DFT results

amorphous InGaZnO4 cooled from the melt at 270 K/ps, Ga atom (with a share of the trapped electrons; neighbours O at 1.91, 1.92 and 1.95 Å; nearest metal Ga at 2.54 Å; 4.11 Å from the defect) at an O vacancy holding one H (charge -1; as H on metal; the missing O was bonded to 1 In, 1 Ga and 2 Zn; nearest metals Ga at 1.9 Å, In at 2.2 Å, Zn at 2.2 Å, Zn at 2.7 Å and Zn at 3.6 Å) by LAK ΔSCF on r2SCAN geometries (remark: not checked against measurements; a learned potential made the glass; it may ionize in a larger cell; metals trap two of the electrons, and in HSE06 such forms are almost never as stable as charge +1; without the cell's charged background, about 0.2 eV higher per unit of positive charge) => core-level Ga 2p binding-energy shift (relative to its element's mean in the defect-free film) -0.96 eV